Formula & Symmetry & Case & Functional & Remark & Result \\
\hline
Na2PbI4 & Cmmm, #65 & - & hybrid DFT (HSE06) & - & lattice constant a 9.217 Å; lattice constant b 13.14 Å; lattice constant c 4.622 Å \\
Ta2WGe6 & C222 & Bi substituting for Ge (next to 5 Ge, 2 Ta and 3 W), 1 in 24 & PET-OMAD-S (machine-learned potential) & - & substitution energy 2.38 eV \\
Cd3ZnS2Te2 & Pm, #6 & arsenic replacing sulfur (next to 4 Cd), 1 in 8 & DFT (r2SCAN) & - & substitution energy 2.19 eV \\
Al6C3N2 & R-3m, #166 & molybdenum replacing aluminum (next to 3 C), 1 in 18 & GAM & doubtful: the moment doesn't fit the electron count, so bands are partly filled on this k-mesh & calculated widest gap near the Fermi level 0.935 eV; calculated gap between filled and empty levels 0.000 eV \\
YGa3 & Pm-3m, #221 & - & r²SCAN+rVV10 & - & density of states within about 0.2 eV of the Fermi level 0.384 states/eV per atom; mean Fermi velocity 8.059 10⁵ m/s \\
SrIrNiSb2 & P4/nmm, #129 & (1 0 0) facet, 13.6 Å film & BLYP & - & density of states within about 0.2 eV of the Fermi level 0.653 states/eV per atom \\
Ti5Co3Al2 & P4/mmm, #123 & (1 1 0) facet, 6.1 Å film & BEEF-vdW & doubtful & work function 4.30 eV \\
ordered Al0.5In0.5 & Pmma, #51 & - & PET-MAD-S 1.6 (machine-learned potential) & - & volume 20.8 Å³/atom \\
Pb3SnSe3Te & Amm2, #38 & neutral lead vacancy (next to 5 Se and 1 Te), 32-atom cell, from the pure elements & DFT (r2SCAN) & - & formation energy 1.73 eV \\
Mn2Rh3Ge & - & thin film exposing the (010) face, about 13 Å thick (on the ordered crystal's own axes) & HSEsol & - & calculated band gap 0.00 eV \\
NiAgAl3 & R3m, #160 & (11-20) facet, 8.5 Å film & DFT (r2SCAN) & - & surface energy 1.20 J/m2 \\
LiC2HO2 & P-1, #2 & arsenic replacing oxygen (site 2 of 2), 1 in 16 & DFT (r2SCAN) & - & substitution energy 5.57 eV \\
D03 Fe3Ge & - & bismuth replacing germanium, 1 in 8 & DFT (r2SCAN) & doubtful & substitution energy 2.39 eV \\
KAsF6 & R-3m, #166 & (11-20) facet, 7.5 Å film & WC & - & electron affinity 4.79 eV \\
Co5Ge3 & P63/mcm, #193 & - & DFT (r2SCAN) & - & net magnetic moment 0.66 μB/atom \\
As3Se2 & R-3m, #166 & phosphorus replacing arsenic (3-fold site), 1 in 21 & rVV10 & - & substitution energy 0.18 eV \\
Pd2Cu7Sn3 & Imm2, #44 & - & DFT (PBEsol) & - & lattice constant a 3.836 Å; lattice constant b 11.55 Å; lattice constant c 7.702 Å; density 9.862 g/cm³; mean distance to the nearest neighbour 2.683 Å; mean distance from Sn to its 12 nearest neighbours 2.720 Å \\
GeSi7 & P2/c & P substituting for Ge, 1 in 4 & DFT (PBEsol) & - & calculated widest gap near the Fermi level 0.434 eV; calculated gap between filled and empty levels 0.000 eV \\
Ba3Ru2NiO9 & P-3m1, #164 & cobalt replacing ruthenium, 1 in 4 & DFT (r2SCAN) & not the ground state & lattice constant a 5.652 Å; lattice constant c 6.934 Å; mean distance from the doped site to its 6 nearest neighbours 1.997 Å; change in volume per atom -1.339 % \\
BaCaZn & P4/mmm, #123 & - & DFT (r2SCAN) & - & formation energy -0.12 eV/atom \\
Zr4Ni7PdSb4 & P-6m2 & close pair & HSE12s & - & density of states within about 0.4 eV of the Fermi level 0.443 states/eV per atom \\
Y2PdAu3Al4 & P-4m2 & Fe substituting for Pd, 1 in 4 & hybrid DFT (HSE06) & - & density of states within about 0.4 eV of the Fermi level 0.382 states/eV per atom; spin polarisation near the Fermi level 1.75 %; net spin moment of the cell 2.846 μB; largest spin moment on one atom 3.226 μB \\
CaY2Te3 & - & thin film exposing the (010) face, about 9 Å thick, with Sr for the outermost Ca & DFT (LDA) & - & density of states within about 0.2 eV of the Fermi level 0.477 states/eV per atom \\
SrSiV2O8 & P-3, #147 & neutral copper interstitial, 36-atom cell, from the pure elements & hybrid DFT (HSE06) & doubtful: it includes the strain energy of another functional's geometry & formation energy 2.59 eV \\
Cu4Al4S4TeSe3 & Pm, #6 & - & PET-MAD-S 1.6 (machine-learned potential) & - & formation energy -0.75 eV/atom \\
In2Bi3Sb & P-6m2, #187 & - & DFT (r2SCAN) & doubtful: the cell and its end members may not have kept one structure & energy of mixing from InBi2 and InSb2 in the P6/mmm structure 1.281 meV/atom \\
Y3GaO & Cmcm, #63 & silicon replacing gallium, 1 in 6 & r²SCAN-L & doubtful: it includes the strain energy of another functional's geometry & substitution energy -0.17 eV \\
La5RuTe4 & - & thin film exposing the (001) face, about 10 Å thick (on the ordered crystal's own axes) & TM & - & density of states within about 0.2 eV of the Fermi level 0.855 states/eV per atom \\
ordered Cd0.5Hg0.5Te & P3m1, #156 & neutral cadmium on the tellurium site (site 6 of 6), 36-atom cell, from the pure elements & DFT (r2SCAN) & - & formation energy 2.09 eV \\
TiTaMoAl & P4mm, #99 & (1 1 0) facet, 4.6 Å film & GAM & doubtful: it includes the strain energy of another functional's geometry & surface energy 2.75 J/m2 \\
ZrMoO5 & C2/c, #15 & - & DFT (PBEsol) & - & volume 17.3 Å³/atom \\
CaMg5Pt6 & Cmmm, #65 & cadmium replacing magnesium (site 2 of 3), 1 in 15 & DFT (PBEsol) & - & density of states within about 0.4 eV of the Fermi level 0.245 states/eV per atom \\